Simulation summary

α-Ga2O3 (R-3c) with Ti on 1.56% of the Ga sites (6.5×10²⁰ cm⁻³), periodic array of neutral dopants, at the undoped r2SCAN lattice, site symmetry 1 by r2SCAN (remark: not checked against measurements; another form is close in energy, and other methods may prefer it; dopant states pin the Fermi level, so the carrier count is an estimate) => change in the Fermi level's height above the CBM on including SOC (rigid bands of the undoped host filled with as many electrons) 0.000 eV
amorphous Si2N2O with 1.7 NH2, 3.4 OH and 3.4 NH per nm², etch step (*NH)2(*O)Si(OH) + HF(g) + H2O(g) → (*NH)(*O)SiF(OH) + *NH2 + H2O(g) (HF breaking the Si-N back bond, with H2O as the proton's relay), at the Si that starts bonded to O at 1.62, O at 1.66, N at 1.70 and N at 1.73 Å, whose 1.73 Å bond breaks, 1.18 nm² cell by transition-state theory on HSE06-D3(BJ)//r2SCAN+rVV10 (remark: r2SCAN+rVV10 missed its lab check on barriers; a higher saddle may lie on the way; its edge-sharing tetrahedra may be unusually reactive; one patch of a glass that a learned potential made; one site of one small amorphous model; the surface is metastable, as it has a lower form) => log10(k/s⁻¹) for barrier crossing from the adsorbed state at 25 °C -12.1, log10(k/s⁻¹) for barrier crossing from the adsorbed state at 250 °C -2.4, log10(k/s⁻¹) for barrier crossing from the adsorbed state at 600 °C 2.7